Calculated properties

Sn2GeBr6 (space group P-31m, #162) by rev-vdW-DF2 -> conduction-band effective mass 0.37 mₑ
V4O2HF7 (space group P1, #1) by HISS -> conduction-band effective mass 4.13 mₑ
BaSeAs2O8 (space group C2/m, #12) by HSE06 hybrid DFT -> conduction-band effective mass 0.63 mₑ
Cd4ZnSe5 (space group I-4, #82) by DFT (PBEsol) -> conduction-band effective mass 0.06 mₑ
Al5P4Sb (space group Imm2) by DFT (PBEsol) -> conduction-band effective mass 0.32 mₑ
Li6Ac2AsP3 (space group Cm) by r2SCAN meta-GGA (remark: doubtful) -> conduction-band effective mass 0.35 mₑ
ZrTeS4 (space group P2/m, #10), two-dimensional structure, 1-layer-thick film by DFT-LDA -> conduction-band effective mass 0.18 mₑ
Sb2OS2 (space group Cmc2_1, #36) by rVV10 -> conduction-band effective mass 0.26 mₑ
Cd4SeTe3 (space group Amm2, #38) by GLLB-SC -> conduction-band effective mass 0.08 mₑ
In2Al3P4Sb (space group R3m, #160) by DFT (PBEsol) -> conduction-band effective mass 0.12 mₑ
ScInTe3 (space group Cmc2_1, #36), two-dimensional structure, 1-layer-thick film by HSE06 hybrid DFT -> conduction-band effective mass 0.29 mₑ
In4AlAs2Sb3 (space group Imm2, #44) by EV93 (remark: doubtful: the gap is so narrow that the bands may be inverted) -> conduction-band effective mass 0.03 mₑ
WSSe (space group Pmma, #51), two-dimensional structure, 2 monolayers by r2SCAN meta-GGA -> conduction-band effective mass 0.43 mₑ
HgVO3 (space group P-1) by r2SCAN+D3(BJ) -> conduction-band effective mass 1.49 mₑ
Na2BaSrB2O6 (space group Cm, #8) by DFT (PBEsol) -> conduction-band effective mass 0.52 mₑ
Al7P4Sb2As (space group P1, #1) by vdW-DF2 (remark: doubtful) -> conduction-band effective mass 0.37 mₑ
Cu2MoSe4 (space group P-42m, #111) by r2SCAN+rVV10 -> conduction-band effective mass 0.98 mₑ
Zn2GeSi2O8 (space group C2/m, #12) by DFT (PBEsol) -> conduction-band effective mass 0.36 mₑ
CdAt2 (space group R-3m, #166), two-dimensional structure, 4 monolayers by r2SCAN+D3(BJ) (remark: doubtful) -> conduction-band effective mass 0.37 mₑ
CsRbNa2Cd2O4 (space group C2, #5) by AM05 -> conduction-band effective mass 0.31 mₑ
CsNaPtAs2 (space group Cmcm, #63) by rMS-RPBEl (remark: doubtful) -> conduction-band effective mass 0.29 mₑ
Sn2PtSe6 (space group P-31m, #162) by vdW-DF2 -> conduction-band effective mass 0.48 mₑ
Li2Al2SeS3 (space group C2) by HSE06 hybrid DFT -> conduction-band effective mass 0.41 mₑ
CaBi2O4 (space group Fdd2, #43) by HSE12s -> conduction-band effective mass 0.48 mₑ
NbV3O10 (space group Pm, #6) by SOGGA -> conduction-band effective mass 2.81 mₑ
BeSiP2 (space group Pmn2_1, #31) by rSCAN -> conduction-band effective mass 0.34 mₑ
BeZnGe2As4 (space group C2, #5) by r2SCAN meta-GGA (remark: doubtful) -> conduction-band effective mass 0.22 mₑ
Cs4BaCaCl4IBr3 (space group Amm2, #38) by HSE06 hybrid DFT -> conduction-band effective mass 0.39 mₑ
InTaO3 (space group C2/m, #12) by MS1 -> conduction-band effective mass 0.63 mₑ
Mg2Sn2GeO8 (space group C2/m, #12) by DFT (PBEsol) -> conduction-band effective mass 0.29 mₑ
InGaSe3 (space group Cmc2_1, #36) by r2SCAN+rVV10 -> conduction-band effective mass 0.14 mₑ
Ba2SrCl6 (space group Immm, #71) by DFT (PBEsol) (remark: doubtful) -> conduction-band effective mass 0.90 mₑ